Computed values

monoclinic Ni<sub>2</sub>PtFe<sub>2</sub>Mn [Pm, no. 6], Li replacing Ni (Li<sub>Ni</sub>) (next to 6 Fe, 2 Mn, 3 Ni and 1 Pt), doped with 25% lithium by optB88-vdW (remark: doubtful: the k-mesh, or the interpolation on it, may be too coarse) => total magnetic moment per cell 19.52 Bohr magnetons
Tl2Cr2PbO8 [R-3m], Co substituting for Cr, 1 in 4 by MS-B86bl => total magnetic moment per cell 1 Bohr magnetons, max. atomic spin moment m<sub>s</sub> 0.366 Bohr magnetons
YInO3 [Pnma], Hg substituting for In, 1 in 8 by r2SCAN meta-GGA => total magnetic moment per cell 1 Bohr magnetons, max. atomic spin moment m<sub>s</sub> 0.249 Bohr magnetons
cubic MnCaF<sub>6</sub> [Fm-3m, no. 225], Na replacing Ca (Na<sub>Ca</sub>), 1 in every 4 substituted by BEEF-vdW => total magnetic moment per cell 11 Bohr magnetons, max. atomic spin moment m<sub>s</sub> 2.720 Bohr magnetons
AlAuClBr<sub>3</sub>, Se replacing Br (Se<sub>Br</sub>) (site 2 of 3) in a sheet, 1 in every 18 substituted by r2SCAN meta-GGA => total magnetic moment per cell 1 Bohr magnetons, max. atomic spin moment m<sub>s</sub> 0.401 Bohr magnetons
ZnTe [P6422], Mo substituting for Zn, 1 in 12 by r2SCAN meta-GGA => total magnetic moment per cell 2 Bohr magnetons, max. atomic spin moment m<sub>s</sub> 1.737 Bohr magnetons
HfSn<sub>2</sub>F<sub>8</sub>, Ga replacing Sn (Ga<sub>Sn</sub>) in a sheet, 1 in every 8 substituted by BLYP => total magnetic moment per cell 1 Bohr magnetons, max. atomic spin moment m<sub>s</sub> 0.653 Bohr magnetons
monoclinic Pt<sub>2</sub>V<sub>2</sub>SSe<sub>7</sub> [Pm, no. 6], I replacing Se (I<sub>Se</sub>) (site 2 of 7), 1 in every 14 substituted by HISS => total magnetic moment per cell 5 Bohr magnetons, max. atomic spin moment m<sub>s</sub> 1.688 Bohr magnetons
Li2MoOF5 [Cm], neutral F interstitial, 27-atom cell by DFT (PBEsol) => total magnetic moment per cell 2 Bohr magnetons, max. atomic spin moment m<sub>s</sub> 0.503 Bohr magnetons
MnN [I4/mmm], O substituting for N, 1 in 16 by HSE06 hybrid DFT (remark: doubtful: the result may have an error that comes from the set-up or the analysis) => total magnetic moment per cell 0.198 Bohr magnetons
monoclinic Ga<sub>2</sub>In<sub>5</sub>AsSb<sub>6</sub> [Cm, no. 8], neutral Ga vacancy (V<sub>Ga</sub>) (next to 4 Sb), 42-atom supercell by r2SCAN+D3(BJ) (remark: doubtful) => total magnetic moment per cell 0.912 Bohr magnetons, max. atomic spin moment m<sub>s</sub> 0.130 Bohr magnetons
cubic strontium scandate [Fd-3m, no. 227], neutral Sc vacancy (V<sub>Sc</sub>), 56-atom supercell by DFT (PBEsol) (remark: doubtful: the moment doesn't fit the electron count, so bands are partly filled on this k-mesh) => total magnetic moment per cell 2.383 Bohr magnetons, max. atomic spin moment m<sub>s</sub> 0.170 Bohr magnetons
tetragonal BiCu<sub>2</sub>AgF<sub>8</sub> [I422, no. 97], neutral Ag-on-Cu antisite defect (Ag<sub>Cu</sub>), 24-atom supercell by r2SCAN+D3(BJ) => total magnetic moment per cell 2 Bohr magnetons, max. atomic spin moment m<sub>s</sub> 0.763 Bohr magnetons
tetragonal HfCaLi<sub>2</sub>F<sub>8</sub> [I-4, no. 82], Pb replacing Li (Pb<sub>Li</sub>) (site 2 of 2), 1 in every 4 substituted by r2SCAN+rVV10 => total magnetic moment per cell 1 Bohr magnetons, max. atomic spin moment m<sub>s</sub> 0.186 Bohr magnetons
Fe2P2O7 [C2/m], Ag substituting for Fe, 1 in 6 by PBEsol+SOC => total magnetic moment per cell 20.99 Bohr magnetons, max. atomic spin moment m<sub>s</sub> 3.743 Bohr magnetons, max. abs. orbital moment on a single atom 0.129 Bohr magnetons
monoclinic Ga<sub>2</sub>B<sub>3</sub>N<sub>5</sub> [Cm, no. 8], neutral Ga vacancy (V<sub>Ga</sub>) (site 2 of 2), 30-atom supercell by PBEsol+SOC (remark: doubtful: the moment doesn't fit the electron count, so bands are partly filled on this k-mesh) => total magnetic moment per cell 1.416 Bohr magnetons, max. atomic spin moment m<sub>s</sub> 0.395 Bohr magnetons, max. abs. orbital moment on a single atom 0.000 Bohr magnetons